PdS2 [P63/mmc] | PBEsol (remark: doubtful: it includes the strain energy of another functional's geometry) | formation energy per atom 0.03 eV per atom [observed: PdS2 (Pbca): formation enthalpy = -19.4 kcal/mol (298 K)]
MoPBr [P-6m2, No. 187] | PBE+D3(BJ) | formation energy per atom -0.08 eV per atom
CdSiO3 [Cm] | MACE-MPA-0 (machine-learned potential) | formation energy per atom -1.96 eV per atom [observed: CdSiO3 (monoclinic, P21/c): formation enthalpy = -1189 kJ/mol (298 K)]
TiRu2IrO8 [P2/m, No. 10] | SevenNet-0 (machine-learned potential) | formation energy per atom -1.45 eV per atom
Ta2CSi [R-3m, No. 166] | PET-MAD-S 1.6 (machine-learned potential) | formation energy per atom -0.51 eV per atom
TaWRh6 [P4/mmm, No. 123] | PBEsol | formation energy per atom -0.44 eV per atom
HfCo6Ge3Si3 [P-6m2] | PBEsol | formation energy per atom -0.50 eV per atom
CaOsO2S [P4/mmm, No. 123] | SCAN (remark: doubtful: it includes the strain energy of another functional's geometry) | formation energy per atom -1.32 eV per atom
Be3ZnSe4 [P3m1, No. 156] | PBE (remark: doubtful: it includes the strain energy of another functional's geometry) | formation energy per atom -0.73 eV per atom
Hf3Ti3AuAl2 [Amm2] | PBE | formation energy per atom -0.26 eV per atom
NaLiFeF5 [P-1] | PBE+U | formation energy per atom -2.93 eV per atom
Er2Fe17C [C2/m, No. 12] | PBE | formation energy per atom -0.05 eV per atom
Cu2NbSbO6 [R-3, No. 148] | AM05 (remark: doubtful: it includes the strain energy of another functional's geometry) | formation energy per atom -1.34 eV per atom
Cr3Te [Fm-3m, No. 225] | PET-OMat-S (machine-learned potential) | formation energy per atom 0.40 eV per atom
HfSi4C5 [R3m, No. 160] | WC (remark: doubtful: it includes the strain energy of another functional's geometry) | formation energy per atom -0.15 eV per atom
CoPt3Ni2 [C2/m, No. 12] | SevenNet-l3i5 (machine-learned potential) | formation energy per atom -0.03 eV per atom
Mg4HfZrO8 [C2/m, No. 12] | PBEsol | formation energy per atom -3.09 eV per atom
hexagonal boron nitride, relaxed from P63/mmc | MACE-MPA-0 (machine-learned potential) (remark: doubtful: it includes the strain energy of another functional's geometry) | formation energy per atom -1.33 eV per atom [observed: formation enthalpy = -254.4 kJ/mol (hexagonal, 298 K)]
In2GaAlP4 [P-4m2, No. 115] | SevenNet-l3i5 (machine-learned potential) | formation energy per atom -0.38 eV per atom
ScZrPt4 [F-43m, No. 216] | PBEsol | formation energy per atom -0.89 eV per atom
MnBiS2Cl [C2/m] | PBEsol | formation energy per atom -0.62 eV per atom
HfZrPtSe6 [P3m1, No. 156] | AM05 (remark: doubtful: it includes the strain energy of another functional's geometry) | formation energy per atom -1.00 eV per atom
Mg6PAs3 [R-3m] | PET-MAD-S 1.6 (machine-learned potential) | formation energy per atom -0.62 eV per atom
Co2OS [R-3m, No. 166], ferromagnetic | LDA (remark: doubtful: it includes the strain energy of another functional's geometry) | formation energy per atom -0.46 eV per atom
Fe2CoNi [Pmmm, No. 47] | PBEsol | formation energy per atom 0.01 eV per atom
wurtzite tin monocarbide | PBE | formation energy per atom 0.74 eV per atom
CdSnS2 [R-3m, No. 166] | PBE | formation energy per atom -0.51 eV per atom
K2VPbAs2 [Ibam, No. 72] | PBE | formation energy per atom -0.26 eV per atom
rock-salt HfN [Fm-3m] | r2SCAN | formation energy per atom -1.88 eV per atom [observed: formation enthalpy = -369.4 kJ/mol (NaCl type)]
Mg5ZnSe6 [C2/m, No. 12] | PBEsol | formation energy per atom -1.11 eV per atom
BaSrHfTiO6 [P4_2/mmc, No. 131] | PBEsol | formation energy per atom -3.31 eV per atom
ordered Na0.25Cs0.75H [Pmmm, No. 47] | PET-OMat-S (machine-learned potential) | formation energy per atom -0.11 eV per atom